DFT results

Within r2SCAN+D4, monoclinic Ga2In2SSe3 in Pm is found to have a mh* (harmonic average over directions) of 0.325 m₀. zinc-blende ZnSe in F-43m (at 1 GPa) was studied in DFT (LDA), where its static relative permittivity equals 10.0. In the lab, ZnSe (F-43m) at ambient pressure shows a static permittivity of 9.1 (clamped). NaNCO in Cmcm was studied in HSE06+D3(BJ), where its atomic volume equals 13.9 Å³/atom. Within DFT (PBEsol), PtZnAg2 in P4mm (on the lattice of PtAuAg2) is found to have a resistivity–mean free path product in the basal plane of 9.674 10⁻¹⁶ Ω m² and a ρ0λ along c of 10.89 10⁻¹⁶ Ω m². cubic Rh4Sc4Te3S in P-43m was studied in PBEsol+DMFT, where its highest long-lived on-site d-electron moment in the paramagnetic (PM) phase equals 0.020 Bohr magnetons and its maximum instantaneous local moment of a d shell equals 1.110 Bohr magnetons. rhombohedral Al3CoTi2 in R-3m was studied in DFT (PBEsol), where its C33 equals 276.5 GPa, its C44 equals 104.0 GPa, its Poisson's ratio from the Hill-averaged bulk and shear moduli equals 0.215, its polycrystalline longitudinal elastic wave velocity vl equals 7.790 km s⁻¹, its shear sound speed (polycrystalline) equals 4.691 km s⁻¹ and its θD^el equals 634.2 K. Within r2SCAN+rVV10, trigonal Zn3HgMg2Te6 in P3m1 is found to have a mh* (harmonic average over directions) of 0.283 m₀. Within r2SCAN50+SOC, MgZn2CdTeSSe2 in Pm is found to have a theoretical electronic band gap of 4.09 eV.